DFT results

Task: estimate the r2SCAN+U result for Mo1 O4 W1 (P-421m).
Answer: magnetic moment per atom 0.00 μB/atom

Q: What does rev-vdW-DF2 give for Pd4H3 (R-3m)?
A: The magnetic moment per atom is 0.00 μB/atom.